DFT results

Crystal	Symmetry	System	Theory	Remark	Result
hydroxylated m-ZrO2(-111) at a bridging OH coverage of 4.5 nm⁻²	-	N atom (bonded to 2 C) of intact adsorbed 1,2,4-triazole, adsorbed at an areal density of 0.75/nm²	HSE06 ΔSCF on r2SCAN+rVV10 geometries	its lab check passed, but had no case like this	N 1s binding energy (referenced to the vacuum level of the adsorbate-free surface, calibrated to one measured line) 404.25 eV
reaction Cu(hfac)2(g) + H2(g) → Cu(s) + 2 Hhfac(g)	-	Hhfac: hexafluoroacetylacetone (enol), hfac: hexafluoroacetylacetonate	r2SCAN+rVV10//rev-vdW-DF2	this method missed its lab check, putting depositions too far uphill	ΔE_rxn (electronic) -0.79 eV; Gibbs reaction energy at 200 °C, all gases at 1 bar each -0.92 eV; Gibbs reaction energy at 300 °C, all gases at 1 bar each -0.98 eV; Gibbs reaction energy at 400 °C, all gases at 1 bar each -1.03 eV
Zr adatom on the Si-terminated C49 ZrSi2(130) surface	-	bulk-truncated surface, most stable termination	RPBE	the same calculation in r2SCAN missed its lab check on pure metals' adatoms; its lowest form is Si vacancy plus Si adatom plus Zr adatom; a lower path may exist; may depend on the cell's size; uses lower magnetic states in which it wasn't relaxed; this ideal face wouldn't be stable in equilibrium	energy difference ΔE (saddle point minus unreconstructed defect) for the path across [001] 2.24 eV
CH3NH2 on the (101) face of Al/Cu-terminated θ-CuAl2	-	-	RPBE//rev-vdW-DF2	the same calculation in rev-vdW-DF2 missed its lab check	adsorption energy ΔE_ads (exothermic negative) -0.56 eV; formation energy w.r.t. CH4(g) + NH3(g) + H2(g) 0.60 eV
Ca single atom + V_Se(top) in free-standing 1T-PtSe2 monolayer	-	adatom site after deposition from below	r2SCAN+rVV10	this method missed its lab check	vertical displacement from the sheet midplane, upward positive -2.71 Å
reaction 19/16 Mo5Si3(s) + MoCl5(g) → 37/16 Mo3Si(s) + 5/4 SiCl4(g)	-	-	optB88-vdW//rev-vdW-DF2	this method missed its lab check, putting depositions too far uphill	ΔE_rxn (electronic) -2.25 eV; Gibbs reaction energy at 200 °C, all gases at 1 bar each -2.24 eV; Gibbs reaction energy at 300 °C, all gases at 1 bar each -2.24 eV; Gibbs reaction energy at 400 °C, all gases at 1 bar each -2.23 eV
GaP (gallium monophosphide)	-	substitutional platinum on the gallium site (PtGa), charge -2, spin 1/2, about Cs symmetry, nucleus: P with 1 Pt at 2.32 Å and 3 Ga at 2.33 to 2.34 Å, 2.32 Å from the atom with the most spin	PBEsol on HSE06 geometries	-	spin-up minus spin-down electron count in the atom's Voronoi cell 0.180 electrons
4H-carborundum	P63mc, No. 186	sulfur-silicon pair (SC–SiC), 4H polytype, charge +2, C1 symmetry, local vibrational mode: the 2nd highest of 3, in a phonon gap	PBEsol at r2SCAN's lattice	its lab check passed, but had no case like this	harmonic wavenumber 664 cm^-1
Ti_1 on Al(100)	-	-	transition-state theory on PBEsol with r2SCAN+rVV10's prefactor	the same calculation in r2SCAN+rVV10 missed its lab check on barriers; functionals disagree on its spin	k_hop per path along the easiest direction (T = 25 °C) 0.16 s⁻¹; k_hop per path along the easiest direction (T = 100 °C) 79 s⁻¹; k_hop per path along the easiest direction (T = 250 °C) 94000 s⁻¹; k_hop per path along the easiest direction (T = 400 °C) 4.7e+06 s⁻¹
amorphous carbon-doped silicon oxide (SiCOH) with a methyl/Si molar ratio of one third (represented by Si30C10O55H30)	-	reaction Si-CH3 + HBr → Si-Br + CH4 of one molecule with one Si-CH3 bond, one representative 1.83 Å Si–C bond, first shell of attacked Si: 3 O + 1 C, of leaving C: 3 H + 1 Si at 110°, 110° and 112° from the bond, values for the reacted structure	r2SCAN+rVV10	the glass is a bond-switching model	distance of the molecule's bromine atom from the attacked silicon atom 2.19 Å
bare tetragonal SrTiO3(001), SrO-ended	-	ordered monolayer of the carboxylic acid C7H6O2 (R-COOH → RCOO* + H*, R = phenyl, H* on a surface anion), molecular coverage 2.2 nm⁻², 2 per periodic cell	r2SCAN+rVV10 on rev-vdW-DF2 geometries	not checked against measurements	ΔE_rxn per molecule (vs uncoated surface + gas, negative if favourable) -2.89 eV
Ruddlesden-Popper phase Sr4Zr3O10	-	(001)-oriented film under +2% biaxial strain, space group P21/c, axes of the ideal Ruddlesden-Popper cell with a ≤ b	r2SCAN+rVV10	not checked against measurements; the Ruddlesden-Popper cell can't hold tilts that may lower it	unit-cell edge length a 4.189 Å; lattice constant b 4.189 Å; c lattice parameter 28.629 Å; cell volume per formula unit 251.17 Å³; mean interoctahedral B–X–B bond angle 158.3 degrees; maximum angular distortion of the unit cell from 90° 0.3 degrees
bare (111)-oriented platinum surface	-	ordered monolayer of the carboxylic acid C7H5F9O2 (R-COOH → RCOO* + ½ H2, R = 1H,1H,2H,2H-perfluorohexyl), molecular coverage 3.75 nm⁻², 1 per periodic cell	rev-vdW-DF2	not checked against measurements	ΔE_rxn per molecule (vs uncoated surface + gas, negative if favourable) -0.62 eV; area-normalised energy of reaction between the uncoated substrate and the vapour (negative when exothermic) -2.3 eV/nm²; surface work function prior to functionalisation 5.97 eV
intermediate in the gas-phase ligand-exchange reaction Co(CH2CHCH2)(CO)3 + BCl3 → CoCl(CO)3 + BCl2CH2CHCH2	-	singlet, with both the reactant and the product bonds	ωB97X-D3(BJ)	-	S − ΣS(free reactants) at 298 K, 1 bar -175.6 J/(mol K); Hirshfeld charge of the first reactant fragment 0.29 e
a-GaZnO (Ga:Zn = 5:1)	-	O atom (neighbours Ga at 1.80 Å (which has 4 O), Ga at 1.81 Å (4 O); 3.35 Å from the defect) at an O vacancy (charge 0; the missing O was bonded to 3 Ga; nearest metals Ga at 1.5 Å, Ga at 1.7 Å, Ga at 2.4 Å, Ga at 3.1 Å and Ga at 3.4 Å), broadening of 1 eV, energy axis shifted so the ZnO peak matches experiment	r2SCAN with half a core hole	not checked against measurements; a learned potential made the glass	absolute height of the 1st of 2 peaks in the oxygen K-edge absorption spectrum 1.07 Mb; absolute height of the 2nd of 2 peaks in the oxygen K-edge absorption spectrum 1.12 Mb
clean rutile SnO2(110) surface	-	ligand transfer O* + BBr3 → O-BBr2* + Br*, which hands Br to a top Sn atom (originally bonded to 5 O), periodic surface cell, 1.29 nm² in area	r2SCAN+rVV10	sensitive to the slab's thickness	Br-Sn distance of the newly formed bond in the product 2.51 Å; B-O distance of the newly formed bond in the product 1.33 Å
TiSi2 (titanium disilicide)	Fddd, No. 70	suspended (111)-oriented film, 0.87 nm in thickness,, a<b<c axis convention, 14 atomic layers, both sides ending in Si with the cut 0.28 Å above the next Si layer, ordered layer of adsorbed Cl (4.4 atoms/nm²) on the top surface, evaluated at 300 K for current along [1-10]	PBEsol on rescaled r2SCAN geometries	not checked against measurements	G_ball/W (ΔEF = -0.2 eV) 5.48 G₀/nm; G_ball/W (ΔEF = -0.1 eV) 3.91 G₀/nm; G_ball/W (ΔEF = +0.1 eV) 4.53 G₀/nm; G_ball/W (ΔEF = +0.2 eV) 4.08 G₀/nm
transfer of CH2CHCH2 from adsorbed Ir(CH2CHCH2) to the Ir(100) surface, leaving an Ir adatom	-	-	r2SCAN+rVV10//rev-vdW-DF2	this method puts whole depositions too far uphill	ΔEr (each adsorbed species calculated separately) 0.02 eV
α-quartz GeO2	P3121	Y on Ge's site next to a vacancy of O, charge +1, atom: O with 3 Ge at 1.89 to 1.93 Å, 1.9 Å from the defect	PBEsol ΔSCF on r2SCAN geometries	such values missed their lab check	ΔEB(O 1s) relative to the perfect crystal 2.21 eV
TiSi	Pnma	Br migration by the interstitial mechanism, at rest Br takes a site of Si and pushes that atom out, in the fastest direction, along [010]	r2SCAN+rVV10 + harmonic transition-state theory on rescaled r2SCAN geometries and vibrations	not checked against measurements; the lowest interstitial has a host atom off its site, which may take a high barrier to reach; in the undisturbed crystal it would dissolve less, bind to vacancies more strongly and perhaps move faster; the small cell strains the interstitial, raising its energy; the small cell strains the saddle, raising its energy; one saddle of the network is mostly a move of host atoms, with an assumed prefactor; most of the impurity would be trapped at vacancies, so a measured diffusivity would be lower; reaching this path from the most stable site may cost more	log10 of the diffusion coefficient in m²/s at 100 °C -27.3; log10 of the diffusion coefficient in m²/s at 400 °C -18.3; log10 of the diffusion coefficient in m²/s at 800 °C -14.1; diffusion activation energy Q (from the slope of the Arrhenius plot at 400 °C) 1.49 eV; log10 of the diffusion pre-exponential factor D0 (m²/s) at 400 °C -7.1
AlN (aluminium nitride)	-	boron-hydrogen pair (B_Al–H_i), total magnetic moment 1 μB for q = 0 and 0 μB for q = -1, metastable configuration at q = -1	HISS	one charge is never the lowest (negative U)	total mass-weighted distortion ΔQ (0/-1) 1.53 amu^½ Å; largest single-atom relaxation between charge states 0 and -1 0.16 Å
hydroxylated α-Al2O3(0001), with 15.3 bridging OH per nm²	-	O atom (in C4H10AlO4; bonded to 2 O) of the adsorbed product of the step O-AlMe(OiPr)* + O3 → O-Al(OiPr)(OOOMe)* (earlier: AlMe2(OiPr) monomer binds at O-H and loses Me as CH4), coverage 0.73 per nm²	r2SCAN on r2SCAN+rVV10 geometries	the product may have lower forms	Q_Bader of O (ground state) -0.10 e
lone Sn adatom on stepped Rh(111) at the B step (triangular microfacet)	-	-	r2SCAN+rVV10	this method missed its lab check on barriers; the slab's magnetism may be an artefact	upper-terrace diffusion barrier (hopping) 0.146 eV; diffusion barrier for hopping along the lower step edge 0.444 eV; step-edge crossing barrier for a downward hop, referenced to the adatom at the upper edge 0.560 eV; Ehrlich–Schwoebel barrier for hopping (step-descent saddle energy minus terrace saddle energy) 0.536 eV; energy barrier for an adatom at the upper step edge to descend by exchange with a step-edge atom 0.510 eV; ES barrier for descent by exchange, E_saddle(step) − E_saddle(terrace) 0.486 eV
NiAl	Pm-3m	randomly placed Ru atoms on Ni sites, 2.8 per 100 lattice sites, or 6% of the Ni sites	LDA on PBEsol geometries	-	density of states at the Fermi level 0.42 states/(eV atom)